Simulation summary

With PBE0, we obtain for zincblende Si<sub>0.5</sub>Ge<sub>0.5</sub> (at a pressure of 1 GPa) a calculated band-gap energy of 1.85 eV. When Si0.5Ge0.5 (alloy, amorphous) is measured, the optical gap is 1.43 eV (film, hydrogenated a-Si,Ge:H, about 50 at.% Ge, magnetron sputtered, Tauc plot).